Calculated properties

When C substituting for Si (C_Si) in low quartz (SiO2) is calculated with HSE06 (remark: a charge may not be stable; the host's gap may be too narrow), the (+/0) CTL above the VBM is 0.88 eV and the donor ionization energy (+/0) is 6.94 eV.
When the gas-phase reaction AlHMe2 + NH3 → AlHMe(NH2) + CH4 is calculated with CCSD(T)//PBE0-D3(BJ) (remark: not checked against measurements), the reaction enthalpy change, ΔH_rxn (298 K) is -104.3 kJ/mol.
When the aqueous reaction H3PO4 + Ga(OH)2(NH2)(H2O) → NH3 + P(O)(OH)2(OGa(OH)2(H2O)) (undissociated molecules at 1 mol/L in pure water, no explicit solvent) is calculated with DLPNO-CCSD(T)/CBS//B3LYP-D4 plus ωB97M-V/SMD solvation (remark: checked against only a few measurements), the reaction Gibbs energy ΔrG at 25 °C is 6.1 kJ/mol.
When an F atom (bonded to Zr of the surface; accepting an H bond from O; one of 2 alike) of reacted ClF3 (split into ClF (on O) and 2 × F (on Zr)) on hydroxylated monoclinic ZrO2(-111) surface (4.5 bridging OH/nm²) (0.75 nm⁻² coverage) is calculated with PBEsol ΔSCF on r2SCAN+rVV10 geometries (remark: not checked against measurements; other products may be lower), the shift in fluorine 1s binding energy from the average for nonequivalent fluorine atoms bonded to chlorine in ClF3 vapor is -4.55 eV.
We ran ωB97M-V//ωB97X-D3(BJ) on the gas-phase dissociation Nb(NtBu)H⁺ → NbH + NtBu⁺ (rearranged) (remark: not checked against measurements; unsure, as CCSD(T) disagrees) and found that its dissociation energy (T = 0 K) is 4.76 eV.
When an O atom (bonded to 4 Zn; 3.94 Å from the defect) at interstitial H (charge -1; as H on metal; nearest metals Zn at 1.7 Å, Zn at 1.8 Å, Zn at 2.6 Å, Zn at 3.3 Å and Zn at 3.3 Å) in amorphous oxide of Ga and Zn in the atomic ratio 1:5 is calculated with HSE06 on r2SCAN geometries (remark: such values missed their lab check; a learned potential made the glass; usually not the lowest form at this charge), the ¹⁷O quadrupole coupling constant (C_Q) is 2.76 MHz.
We ran PBE0-D3(BJ) on the gas-phase reaction SiMe(NMe2)3 + H2O → Si(NMe2)3(OH) + CH4 and found that its modulus of the imaginary harmonic frequency of the transition structure is 1201 1/cm, its O···H separation in the TS structure for the bond undergoing scission is 1.171 Å, its Si···C separation in the TS structure for the bond undergoing scission is 2.244 Å, its internuclear distance of the partially formed C-H bond in the activated complex is 1.401 Å and its internuclear distance of the partially formed Si-O bond in the activated complex is 1.930 Å.
When the surface reaction cyclo[CH(O)CH2CHCHCHCHCH2CH](ads) → cyclo[C(O)CH2CHCHCHCHCH2CH](ads) + H(ads) on Cu(111) is calculated with rev-vdW-DF2 (remark: this method missed its lab check), the reaction barrier measured from the adsorbed reactant is 0.80 eV.
We ran HSE06 on r2SCAN geometries on an O atom (bonded to 1 In and 2 Ga at 1.88 to 2.15 Å) in amorphous In-Ga-Zn-O (In:Ga:Zn = 2:1:1) (quenched, defect-free, sample ID 5) (remark: such values missed their lab check; a learned potential made the glass) and found that its ¹⁷O quadrupole coupling constant (C_Q) is 4.56 MHz.
We ran r²SCAN on the Σ33 (714)[11-2] symmetric tilt grain boundary in fcc Al (remark: this method missed its lab check) and found that its grain boundary energy is 0.672 J/m2 and its excess volume per unit area is 0.42 Å.
We ran ωB97M-V/SMD//B3LYP-D4 on the second transition state in the aqueous cleavage of the Si-F bond of SiH2(SiH3)-F (a cluster model of silicon after a halogen's etch) by water (helped by HF) (3 further explicit waters, etchant at 1 mol/L, associative path; at this point: Si-F breaks and 2 H transfers) and found that its Si(central)–F(leaving) Wiberg index is 0.32, its intrinsic atomic orbital (IAO) charge on the Si center is 0.87 e and its IAO partial charge of the leaving fluorine atom is -0.61 e.
When Pb on Ga's site in wurtzite GaN (P63mc) (net spin 1 μB at charge 0 and 0 μB at charge -1) is calculated with DD-r2SCAN (remark: such values missed their lab check), the PL FWHM (0 K, hole capture, initial charge -1) is 0.44 eV.
We ran r2SCAN+SOC + Boltzmann transport with a constant relaxation time on hexagonal Ni2SrGe (P63/mmc, No. 194) (after r2SCAN structural relaxation) (remark: the same calculation in r2SCAN missed its lab check on Hall coefficients for a constant mean free path; so anisotropic that a polycrystal's value can lie far from the mean) and found that its 295 K ordinary Hall coeff. (low field, B along a, − for electrons, + for holes) is -0.958 ×10⁻¹⁰ m³/C, its initial slope dρ_H/dB of the ordinary Hall resistivity at 295 K for B ∥ c (negative if electron-like) is 0.902 ×10⁻¹⁰ m³/C and its ordinary Hall coefficient R0 in the weak-field limit at 295 K, averaged over directions (negative for electron-like carriers) is -0.338 ×10⁻¹⁰ m³/C.
We ran PBE0-D3(BJ)//ωB97X-D3(BJ) on the ionizing electron–MoBr(CO)2 collision producing MoBr(CO) + CO⁺ + 2e in the gas phase (remark: not checked against measurements; a ground state's spin is unsure) and found that its 0 K thermochemical limit for the reaction is 15.42 eV.
When the reaction Hf(OiPr)4 → Hf(OiPr)3* + OiPr* (Hf(OiPr)4 = tetraisopropoxohafnium) on OH-terminated amorphous Ta2O5 (4.7 OH nm⁻²) (supercell area 1.27 nm², p_gas = 10 Pa) is calculated with transition-state theory on HSE06-D3(BJ)//r2SCAN+rVV10 (remark: r2SCAN+rVV10 missed its lab check on sticking probabilities; crowded by its periodic images; one patch of a glass that a learned potential made; the adsorbed molecule has a nearly broken bond; the saddle may be that of another motion; the slab has a lower form; with estimated vibrations), the log10 of the forward rate constant from the adsorbed state (s⁻¹) at 250 °C is 7.5.
We ran PBEsol + Landauer transport on the hcp Ru(0001) / Al-terminated Cmmm Al2Ti(001) junction (from bottom to top, interface supercell of 15:4 surface cells, strain no more than 1.8%, close-packed rows 13° off those of the crystal before) (remark: the same calculation in r2SCAN missed its lab check on sharp joins of pure metals; an idealized interface) and found that its RA product is 3.68 fΩ m², its mean reflection coefficient for electrons arriving from the bottom Ru layer is 88.9 %, its mean reflection probability, electrons incident from upper Al2Ti is 47.7 % and its specific Landauer conductance (per unit area) is 0.1856 ×10¹⁵ S/m².